Simulation summary

* titanium (P6₃/mmc), free-standing (0001) slab, 2.32 nm thick,, 10 atomic layers thick, [112̄0] transport direction, T = 300 K: PBEsol on rescaled r2SCAN geometries (remark: not checked against measurements; functionals differ widely on its moments) width-normalised ballistic conductance for a chemical potential shift of -0.2 eV 21.7 G₀/nm, width-normalised ballistic conductance for a chemical potential shift of -0.1 eV 22.6 G₀/nm, width-normalised ballistic conductance for a chemical potential shift of +0.1 eV 26.0 G₀/nm, width-normalised ballistic conductance for a chemical potential shift of +0.2 eV 30.6 G₀/nm
* hafnium nitride (Fm3̄m), free-standing (110) slab, 0.48 nm thick,, 3 atomic layers thick, [11̄0] transport direction, T = 300 K: RPBE on rescaled r2SCAN geometries (remark: not checked against measurements) ballistic conductance divided by width (Gb/W) 6.70 G₀/nm, area-specific ballistic conductance G_bal/A 1.08 ×10¹⁵ S/m², conductance per unit cross section relative to bulk in the ballistic limit 0.951, conductivity relative to bulk at the same constant relaxation time 0.526, G↑/(G↑ + G↓) in the ballistic limit (↑ = majority spin) 65 %
* Os2Al3 (I4/mmm), free-standing 0.67 nm thick (101) film, 11 atomic layers, both faces Al-terminated and cut 0.59 Å above the next Al layer, 300 K, current along [1-1-1]: RPBE on rescaled r2SCAN geometries (remark: not checked against measurements) width-normalised ballistic conductance for a chemical potential shift of -0.2 eV 3.55 G₀/nm, width-normalised ballistic conductance for a chemical potential shift of -0.1 eV 4.04 G₀/nm, width-normalised ballistic conductance for a chemical potential shift of +0.1 eV 3.38 G₀/nm, width-normalised ballistic conductance for a chemical potential shift of +0.2 eV 2.82 G₀/nm
* zirconium disilicide (Cmcm), free-standing (010) slab, 2.48 nm thick,, slab of 16 atomic planes cleaved to leave Si 2.14 Å above the underlying Zr plane on each face, conduction along [001] at 300 K: DFT (r2SCAN) (remark: not checked against measurements) width-normalised ballistic conductance for a chemical potential shift of -0.2 eV 15.6 G₀/nm, width-normalised ballistic conductance for a chemical potential shift of -0.1 eV 15.2 G₀/nm, width-normalised ballistic conductance for a chemical potential shift of +0.1 eV 13.0 G₀/nm, width-normalised ballistic conductance for a chemical potential shift of +0.2 eV 13.2 G₀/nm
* tungsten carbide (P6̄m2), free-standing (101̄0) slab, 3.03 nm thick,, [0001] transport at 300 K, 24 atomic planes, top and bottom surfaces differ, upper one terminated by C: RPBE on rescaled r2SCAN geometries (remark: not checked against measurements; functionals differ widely on its moments) width-normalised ballistic conductance for a chemical potential shift of -0.2 eV 16.0 G₀/nm, width-normalised ballistic conductance for a chemical potential shift of -0.1 eV 15.8 G₀/nm, width-normalised ballistic conductance for a chemical potential shift of +0.1 eV 15.2 G₀/nm, width-normalised ballistic conductance for a chemical potential shift of +0.2 eV 14.3 G₀/nm
* triniobium aluminide (Pm3̄n), free-standing (110) slab, 1.01 nm thick,, slab of 11 atomic planes cleaved to leave Nb 0.92 Å above the underlying Al plane on each face, conduction along [11̄0] at 300 K: RPBE on rescaled r2SCAN geometries (remark: not checked against measurements; functionals differ widely on its moments) width-normalised ballistic conductance for a chemical potential shift of -0.2 eV 9.42 G₀/nm, width-normalised ballistic conductance for a chemical potential shift of -0.1 eV 9.00 G₀/nm, width-normalised ballistic conductance for a chemical potential shift of +0.1 eV 6.51 G₀/nm, width-normalised ballistic conductance for a chemical potential shift of +0.2 eV 4.31 G₀/nm
* Pd2Al3 (P-3m1), free-standing 0.63 nm thick (11-20) film, 3 atomic layers, 300 K, current along [1-100]: PBEsol on rescaled r2SCAN geometries (remark: not checked against measurements) ballistic conductance divided by width (Gb/W) 5.66 G₀/nm, area-specific ballistic conductance G_bal/A 0.695 ×10¹⁵ S/m², conductance per unit cross section relative to bulk in the ballistic limit 1.22, conductivity relative to bulk at the same constant relaxation time 0.831
* ditantalum nitride (P3̄m1), free-standing (011̄1) slab, 1.87 nm thick,, slab of 24 atomic planes cleaved to leave Ta 0.18 Å above the underlying N plane on each face, conduction along [21̄1̄0] at 300 K: PBEsol + non-self-consistent spin-orbit coupling on rescaled r2SCAN geometries (remark: not checked against measurements) width-normalised ballistic conductance for a chemical potential shift of -0.2 eV 10.6 G₀/nm, width-normalised ballistic conductance for a chemical potential shift of -0.1 eV 12.2 G₀/nm, width-normalised ballistic conductance for a chemical potential shift of +0.1 eV 13.9 G₀/nm, width-normalised ballistic conductance for a chemical potential shift of +0.2 eV 14.6 G₀/nm
* Pt₂Al₃ (P3̄m1), free-standing (011̄2) slab, 0.42 nm thick,, 6 atomic layers thick, [21̄1̄0] transport direction, T = 300 K: RPBE on rescaled r2SCAN geometries (remark: not checked against measurements) ballistic conductance divided by width (Gb/W) 4.31 G₀/nm, area-specific ballistic conductance G_bal/A 0.779 ×10¹⁵ S/m², conductance per unit cross section relative to bulk in the ballistic limit 1.64, conductivity relative to bulk at the same constant relaxation time 1.19
* nickel (Fm3̄m), free-standing (100) slab, 1.21 nm thick,, 7 atomic layers thick, [001] transport direction, T = 300 K: RPBE on rescaled PBEsol geometries (remark: not checked against measurements) width-normalised ballistic conductance for a chemical potential shift of -0.2 eV 23.9 G₀/nm, width-normalised ballistic conductance for a chemical potential shift of -0.1 eV 25.0 G₀/nm, width-normalised ballistic conductance for a chemical potential shift of +0.1 eV 23.6 G₀/nm, width-normalised ballistic conductance for a chemical potential shift of +0.2 eV 20.7 G₀/nm
* purple plague (Fm3̄m), free-standing (100) slab, 1.7 nm thick,, 11 atomic layers thick, Al-terminated top and bottom, current in the [011] direction at 300 K: DFT (r2SCAN) (remark: not checked against measurements) width-normalised ballistic conductance for a chemical potential shift of -0.2 eV 16.6 G₀/nm, width-normalised ballistic conductance for a chemical potential shift of -0.1 eV 16.4 G₀/nm, width-normalised ballistic conductance for a chemical potential shift of +0.1 eV 14.1 G₀/nm, width-normalised ballistic conductance for a chemical potential shift of +0.2 eV 13.6 G₀/nm
* ditantalum silicide (I4/mcm), free-standing (110) slab, 0.73 nm thick,, slab of 7 atomic planes cleaved to leave Ta 0.75 Å above the underlying Si plane on each face, conduction along [11̄1̄] at 300 K: DFT (r2SCAN) (remark: not checked against measurements) width-normalised ballistic conductance for a chemical potential shift of -0.2 eV 5.90 G₀/nm, width-normalised ballistic conductance for a chemical potential shift of -0.1 eV 4.97 G₀/nm, width-normalised ballistic conductance for a chemical potential shift of +0.1 eV 5.95 G₀/nm, width-normalised ballistic conductance for a chemical potential shift of +0.2 eV 5.63 G₀/nm
* iridium monosilicide (Pnma), free-standing (001) slab, 1.26 nm thick,, slab of 16 atomic planes cleaved to leave Si 0.89 Å above the underlying Ir plane on each face, conduction along [100] at 300 K: PBEsol on rescaled r2SCAN geometries (remark: not checked against measurements) width-normalised ballistic conductance for a chemical potential shift of -0.2 eV 3.96 G₀/nm, width-normalised ballistic conductance for a chemical potential shift of -0.1 eV 3.54 G₀/nm, width-normalised ballistic conductance for a chemical potential shift of +0.1 eV 3.30 G₀/nm, width-normalised ballistic conductance for a chemical potential shift of +0.2 eV 3.38 G₀/nm
* Ru₂Al₃ (I4/mmm), free-standing (110) slab, 1.09 nm thick,, 5 atomic layers thick, [11̄0] transport direction, T = 300 K: RPBE on rescaled r2SCAN geometries (remark: not checked against measurements) ballistic conductance divided by width (Gb/W) 6.67 G₀/nm, area-specific ballistic conductance G_bal/A 0.469 ×10¹⁵ S/m², conductance per unit cross section relative to bulk in the ballistic limit 0.937, conductivity relative to bulk at the same constant relaxation time 0.657
* gold (Fm3̄m), free-standing (111) slab, 1.19 nm thick,, slab of 5 atomic layers, ordered Cl adlayer (6.8 atoms/nm²) on the top surface, 300 K, transport along [12̄1]: PBEsol on rescaled r2SCAN geometries (remark: not checked against measurements; the adsorbed atoms are so close that they probably repel and overlap) width-normalised ballistic conductance for a chemical potential shift of -0.2 eV 11.4 G₀/nm, width-normalised ballistic conductance for a chemical potential shift of -0.1 eV 11.7 G₀/nm, width-normalised ballistic conductance for a chemical potential shift of +0.1 eV 11.5 G₀/nm, width-normalised ballistic conductance for a chemical potential shift of +0.2 eV 11.4 G₀/nm
* ScAl (Pm-3m), free-standing 3.1 nm thick (110) film, 13 atomic layers, 300 K, current along [1-10]: DFT (r2SCAN) (remark: not checked against measurements) width-normalised ballistic conductance for a chemical potential shift of -0.2 eV 15.0 G₀/nm, width-normalised ballistic conductance for a chemical potential shift of -0.1 eV 14.9 G₀/nm, width-normalised ballistic conductance for a chemical potential shift of +0.1 eV 14.9 G₀/nm, width-normalised ballistic conductance for a chemical potential shift of +0.2 eV 16.0 G₀/nm
* tantalum arsenide (I4₁md), free-standing (001) slab, 0.59 nm thick,, 4-atomic-layer asymmetric slab, ordered N adsorption on the Ta-terminated top side at 8.4 × 10¹⁴ atoms/cm², 300 K, conduction along the high-conductance in-plane <100> axis: RPBE on rescaled r2SCAN geometries (remark: not checked against measurements) width-normalised ballistic conductance for a chemical potential shift of -0.2 eV 5.98 G₀/nm, width-normalised ballistic conductance for a chemical potential shift of -0.1 eV 8.22 G₀/nm, width-normalised ballistic conductance for a chemical potential shift of +0.1 eV 4.62 G₀/nm, width-normalised ballistic conductance for a chemical potential shift of +0.2 eV 3.92 G₀/nm
* cobalt (P6₃/mmc), free-standing (0001) slab, 1.19 nm thick,, slab of 6 atomic layers, ordered F adlayer (9.6 atoms/nm²) on the top surface, 300 K, transport along [11̄00]: RPBE on rescaled PBEsol geometries (remark: not checked against measurements) width-normalised ballistic conductance for a chemical potential shift of -0.2 eV 14.2 G₀/nm, width-normalised ballistic conductance for a chemical potential shift of -0.1 eV 13.8 G₀/nm, width-normalised ballistic conductance for a chemical potential shift of +0.1 eV 15.5 G₀/nm, width-normalised ballistic conductance for a chemical potential shift of +0.2 eV 16.7 G₀/nm
* TaSi2 (P6222), free-standing 1.61 nm thick (10-10) film, 23 atomic layers, both faces Si-terminated and cut 0.66 Å above the next Si layer, 300 K, current along [0001]: DFT (r2SCAN) (remark: not checked against measurements) width-normalised ballistic conductance for a chemical potential shift of -0.2 eV 3.94 G₀/nm, width-normalised ballistic conductance for a chemical potential shift of -0.1 eV 4.62 G₀/nm, width-normalised ballistic conductance for a chemical potential shift of +0.1 eV 5.31 G₀/nm, width-normalised ballistic conductance for a chemical potential shift of +0.2 eV 4.14 G₀/nm
* Ni₂Al₃ (P3̄m1), free-standing (112̄0) slab, 0.4 nm thick,, 2 atomic layers thick, [0001] transport direction, T = 300 K: RPBE on rescaled r2SCAN geometries (remark: not checked against measurements) ballistic conductance divided by width (Gb/W) 5.52 G₀/nm, area-specific ballistic conductance G_bal/A 1.05 ×10¹⁵ S/m², conductance per unit cross section relative to bulk in the ballistic limit 2.34, conductivity relative to bulk at the same constant relaxation time 1.64
* TaN (P-6m2), free-standing 1.3 nm thick (0001) film, 9 atomic layers, both faces Ta-terminated, with 6.7 N atoms/nm² adsorbed in an ordered layer on the top face, 300 K, current along [11-20]: DFT (r2SCAN) (remark: not checked against measurements; a slightly lower magnetic state may exist) width-normalised ballistic conductance for a chemical potential shift of -0.2 eV 8.44 G₀/nm, width-normalised ballistic conductance for a chemical potential shift of -0.1 eV 8.22 G₀/nm, width-normalised ballistic conductance for a chemical potential shift of +0.1 eV 6.84 G₀/nm, width-normalised ballistic conductance for a chemical potential shift of +0.2 eV 6.31 G₀/nm
* rhodium (Fm3̄m), free-standing (110) slab, 1.21 nm thick,, slab of 9 atomic layers, ordered F adlayer (9.8 atoms/nm²) on the top surface, 300 K, transport along [001]: RPBE on rescaled r2SCAN geometries (remark: not checked against measurements; functionals differ widely on its moments) ballistic conductance divided by width (Gb/W) 17.2 G₀/nm, area-specific ballistic conductance G_bal/A 1.08 ×10¹⁵ S/m², conductance per unit cross section relative to bulk in the ballistic limit 0.466, conductivity relative to bulk at the same constant relaxation time 0.197, ballistic conductance normalized to the clean-film value in the same crystallographic direction 0.683
* niobium (Im3̄m), free-standing (110) slab, 0.7 nm thick,, slab of 3 atomic layers, ordered F adlayer (6.4 atoms/nm²) on the top surface, 300 K, transport along [11̄1̄]: RPBE on rescaled r2SCAN geometries (remark: not checked against measurements) width-normalised ballistic conductance for a chemical potential shift of -0.2 eV 9.53 G₀/nm, width-normalised ballistic conductance for a chemical potential shift of -0.1 eV 9.30 G₀/nm, width-normalised ballistic conductance for a chemical potential shift of +0.1 eV 9.47 G₀/nm, width-normalised ballistic conductance for a chemical potential shift of +0.2 eV 9.85 G₀/nm
* Al₃Ir (P6₃/mmc), free-standing (112̄0) slab, 0.43 nm thick,, 2 atomic layers thick, [0001] transport direction, T = 300 K: PBEsol + non-self-consistent spin-orbit coupling on rescaled r2SCAN geometries (remark: not checked against measurements) ballistic conductance divided by width (Gb/W) 2.75 G₀/nm, area-specific ballistic conductance G_bal/A 0.500 ×10¹⁵ S/m², conductance per unit cross section relative to bulk in the ballistic limit 1.32, conductivity relative to bulk at the same constant relaxation time 1.34
* PtAl (P213), free-standing 3.1 nm thick (110) film, 54 atomic layers, both faces Al-terminated and cut 0.65 Å above the next Al/Pt layer, 300 K, current along [1-10]: PBEsol on rescaled r2SCAN geometries (remark: not checked against measurements) width-normalised ballistic conductance for a chemical potential shift of -0.2 eV 12.5 G₀/nm, width-normalised ballistic conductance for a chemical potential shift of -0.1 eV 11.4 G₀/nm, width-normalised ballistic conductance for a chemical potential shift of +0.1 eV 10.7 G₀/nm, width-normalised ballistic conductance for a chemical potential shift of +0.2 eV 9.66 G₀/nm
* titanium disilicide (Fddd), free-standing (111) slab, 1.24 nm thick,, axes labelled so that a is shortest and c longest, 20-layer slab, both surfaces Si-terminated, cut plane 0.28 Å above the next Si layer, 4.4 O atoms/nm² in an ordered overlayer on the upper surface, T = 300 K, transport along [11̄0]: DFT (r2SCAN) (remark: not checked against measurements; partly reconstructed from the ideal cut) width-normalised ballistic conductance for a chemical potential shift of -0.2 eV 7.28 G₀/nm, width-normalised ballistic conductance for a chemical potential shift of -0.1 eV 6.66 G₀/nm, width-normalised ballistic conductance for a chemical potential shift of +0.1 eV 6.07 G₀/nm, width-normalised ballistic conductance for a chemical potential shift of +0.2 eV 5.14 G₀/nm
* rhenium (P6₃/mmc), free-standing (101̄1) slab, 1.9 nm thick,, 18 atomic layers, both surfaces Re-terminated and cleaved 0.35 Å above the next layer, T = 300 K, transport along [12̄10]: DFT (r2SCAN) (remark: not checked against measurements) width-normalised ballistic conductance for a chemical potential shift of -0.2 eV 24.3 G₀/nm, width-normalised ballistic conductance for a chemical potential shift of -0.1 eV 24.7 G₀/nm, width-normalised ballistic conductance for a chemical potential shift of +0.1 eV 23.3 G₀/nm, width-normalised ballistic conductance for a chemical potential shift of +0.2 eV 24.3 G₀/nm
* MoP (P-6m2), free-standing 1.11 nm thick (0001) film, 7 atomic layers, both faces Mo-terminated, with 5.5 Cl atoms/nm² adsorbed in an ordered layer on the top face, 300 K, current along [11-20]: RPBE on rescaled r2SCAN geometries (remark: not checked against measurements; the adsorbed atoms are so close that they probably repel and overlap) width-normalised ballistic conductance for a chemical potential shift of -0.2 eV 9.46 G₀/nm, width-normalised ballistic conductance for a chemical potential shift of -0.1 eV 9.13 G₀/nm, width-normalised ballistic conductance for a chemical potential shift of +0.1 eV 7.04 G₀/nm, width-normalised ballistic conductance for a chemical potential shift of +0.2 eV 7.06 G₀/nm
* tantalum phosphide (I4₁md), free-standing (001) slab, 0.57 nm thick,, 4-atomic-layer asymmetric slab, ordered F adsorption on the Ta-terminated top side at 9 × 10¹⁴ atoms/cm², 300 K, conduction along the high-conductance in-plane <100> axis: PBEsol + non-self-consistent spin-orbit coupling on rescaled r2SCAN geometries (remark: not checked against measurements) width-normalised ballistic conductance for a chemical potential shift of -0.2 eV 6.38 G₀/nm, width-normalised ballistic conductance for a chemical potential shift of -0.1 eV 5.97 G₀/nm, width-normalised ballistic conductance for a chemical potential shift of +0.1 eV 5.83 G₀/nm, width-normalised ballistic conductance for a chemical potential shift of +0.2 eV 4.75 G₀/nm